{"formula": "Be8SiC5", "sg": "I-4m2", "xc": "diffusion Monte Carlo on cohesion (with LDA's fixed nodes)", "atomisation energy per atom calculated with diffusion QMC [eV/atom]": 5.17}
{"formula": "SiSeF8", "sg": "P212121, #19", "xc": "r²SCAN+rVV10", "atomic volume [Å³ per atom]": 13}
{"formula": "Ti6GaC", "sg": "R-3, #148", "xc": "r²SCAN", "ΔE_f [eV/atom]": -0.4}
{"formula": "Bi2NiHfO6", "sg": "P21/c, #14", "xc": "HSE06+D3", "computed direct band gap [eV]": 4.06, "density [g cm⁻³]": 9.98}
{"formula": "nickel stannate (NiSnO3)", "sg": "R-3, #148", "xc": "r²SCANh", "largest local moment [Bohr magnetons]": 1.71, "magnetization [T]": 0.00, "energetic preference for ferromagnetism over the lowest-lying alternative ordering [meV per magnetic atom]": -2}
{"formula": "SrCuO2", "sg": "P6/mmm, #191", "xc": "r²SCAN+U", "atomic volume [Å³ per atom]": 16}
{"formula": "TiNb4Te2S6", "sg": "P63/mmc, #194", "xc": "r²SCAN", "energetic preference for ferromagnetism over the lowest-lying alternative ordering [meV per magnetic atom]": -50}
{"formula": "ordered Sr3Zr0.5Ti1.5TcO9", "sg": "C2/m, #12", "xc": "r²SCAN+U", "spin-spiral stabilization energy relative to the most stable collinear configuration [meV per magnetic atom]": 2.1, "spin rotation per unit length along the spiral propagation direction [° per nm]": 160, "real-space periodicity of the spiral magnetic order [Å]": 23, "departure from collinearity between the closest mutually rotated neighbouring moments in the spiral [°]": 89}
{"formula": "HoCu2O4", "sg": "C2/c, #15", "xc": "HSE06", "remark": "4f levels left out", "computed electronic band gap [eV]": 2.1}
{"formula": "Fe2(S2)(SO4)2·22H2O", "sg": "P-1, #2", "xc": "HSE06+D3", "remark": "the magnetic order is undecided", "magnetic moment per atom [Bohr magnetons per atom]": 0.0}
{"formula": "YCrNbO6", "sg": "P2/c", "xc": "r²SCAN+U", "density [g cm⁻³]": 5.36, "E_hull (compound itself excluded from the hull) [meV/atom]": 39, "total DOS at the Fermi energy [per eV per atom]": 0.10}
{"formula": "MgNi5As4", "sg": "Pmmn", "xc": "r²SCAN+rVV10", "ΔE_f [eV/atom]": -0.3}
{"formula": "SmAlSF4", "sg": "C2/m, #12", "xc": "r²SCAN+rVV10", "ΔE_f [eV/atom]": -3.6}
{"formula": "LaMnFeCrN4", "sg": "P31, #144", "case": "no spin", "xc": "r²SCAN", "ΔE_f [eV/atom]": -0.5}
{"formula": "Y2MgSiO6", "sg": "P21/c, #14", "xc": "r²SCAN+U", "ΔE_f [eV/atom]": -3.6}
{"formula": "RbBi2VO6", "sg": "Cc, #9", "xc": "r²SCAN+rVV10", "atomic volume [Å³ per atom]": 17}